Calculated properties

Calculations on CaLaRh [R-3m] with r2SCAN+rVV10 yield a first-neighbor distance r(La–Rh) of 2.73 angstrom and a first-neighbor distance r(Ca–Rh) of 2.93 angstrom.
With r2SCAN with HSE06 band edges, we obtain for S on O's site in Th2O(PO4)2 [Cmce] (site 8f at 0 0.05 0.62, in the growth that favours it most) (remark: further charges may be stable) a defect formation energy E^f for a mid-gap Fermi level of 0.86 eV.
Calculations on a silicon substitutional on aluminum in AlTaO₄ (aluminum tantalum oxide) [C2/m] (at the chemical potential limit most favorable to the defect) with r2SCAN with HSE06 band edges (remark: further charges may be stable) yield a defect formation energy E^f for a mid-gap Fermi level of -0.27 eV.
Calculations on the vacancy-magnesium pair (v_O–Mg_Ti) in anatase TiO₂ with HSE06 hybrid DFT (remark: Mg_Ti–v_O(+2) is lower with its parts further apart; the host may rearrange around Mg_Ti–v_O(+2); shallow levels aren't counted) yield a maximum stable defect charge q of 2 e.
With HSE06 hybrid DFT, we obtain for Ag2 Cr2 Ge1 S6(010) surface [C2/m] (top layer GeS₂, then AgCr, from the bulk band edges) a valence band maximum below the vacuum level of 7.02 eV.
With r2SCAN meta-GGA, we obtain for the Ba–Lu exchange defect in BaLu₂O₄ (barium lutetium oxide) [Pnma] (charge: 0) a formation energy of a close antisite pair of 2.59 eV.
With r2SCAN meta-GGA, we obtain for Ge1 O2 V1(0001) surface [R-3m] (top layer a half layer of Ge, then O) a μ_loc (topmost V atoms) of 1.30 μ_B.
With r2SCAN meta-GGA, we obtain for the (100) surface of Ta₅Ni₄P₄ (tantalum nickel phosphide) [I4/m] (top layer P, then Ta) a shift of the outer P atoms toward the vacuum, relative to the slab midplane of -0.03 angstrom.
With r2SCAN with HSE06 band edges, we obtain for a thulium substitutional on yttrium in YSc₃O₆ (yttrium scandium oxide) [Ia-3] (at the chemical potential limit most favorable to the defect) a defect formation energy of the 0 charge state for EF at the valence band edge of -0.05 eV.
Calculations on Geᵢ diffusion in rhombohedral LiTaO₃ (charge state +4) with r2SCAN meta-GGA yield an energy barrier for three-dimensional migration of 2.98 eV.
With r2SCAN meta-GGA, we obtain for the (001) surface of Cu₂HgIn₂S₅ (copper mercury indium sulfide) [Cm] (top layer a half layer of Cu, then S) a mean specific surface energy of 0.46 J m⁻² and an isotropic part of the mean tensile surface stress of 0.3 N/m.
With r2SCAN meta-GGA, we obtain for a neutral Mo vacancy in Mo3S4 [R-3] (Mo-rich) a ΔEf of 2.60 eV.